{"compound": "Ga2NbTi3N2", "space_group": "P3m1", "method": "r²SCAN+SOC", "volume [Å³/atom]": 13.2}
{"compound": "ZnMgSrSi2", "space_group": "I-4m2", "method": "OFR2", "volume [Å³/atom]": 20.3}
{"compound": "germanium carbide", "space_group": "R-3m", "system": "biaxially strained by +3% in the (10-10) plane", "method": "PET-OMat-S (machine-learned potential)", "volume [Å³/atom]": 13.2}
{"compound": "Ta2ZrSi2", "space_group": "P4/mbm", "method": "HSE06", "volume [Å³/atom]": 16.4}
{"compound": "SnGe2SiO8", "space_group": "C2/m", "method": "PBEsol", "volume [Å³/atom]": 9.6}
{"compound": "Co2CaSi2", "space_group": "I4/mmm", "method": "SG4", "volume [Å³/atom]": 14.5}
{"compound": "PtBaSi3", "space_group": "I4mm", "method": "LDA", "volume [Å³/atom]": 19.0}
{"compound": "ReNbSeTe3", "space_group": "P3m1", "method": "r²SCAN+rVV10", "volume [Å³/atom]": 25.1}
{"compound": "Pd3TaSi2", "space_group": "P4/mmm", "method": "HISS", "volume [Å³/atom]": 14.5}
{"compound": "BAl3Sb4", "space_group": "R3m", "system": "at a pressure of 1.5 GPa", "method": "MACE-MPA-0 (machine-learned potential)", "volume [Å³/atom]": 26.5}
{"compound": "LaAu2ZnGa", "space_group": "F222", "method": "MACE-MPA-0 (machine-learned potential)", "volume [Å³/atom]": 21.5}
{"compound": "Zn4Au4CdMgBa2", "space_group": "C2/m", "method": "HSE06", "volume [Å³/atom]": 23.1}
{"compound": "Cd2Pb2S3Te", "space_group": "Cm", "method": "PET-MAD-S 1.6 (machine-learned potential)", "volume [Å³/atom]": 26.1}
{"compound": "Rh9CrTa2", "space_group": "P-3m1", "method": "BEEF-vdW", "volume [Å³/atom]": 14.6}
{"compound": "Cd2BeSe3", "space_group": "P3m1", "method": "r2SCAN", "volume [Å³/atom]": 24.8}
{"compound": "Ta2NbC2", "space_group": "R-3m", "method": "PBEsol", "volume [Å³/atom]": 12.6}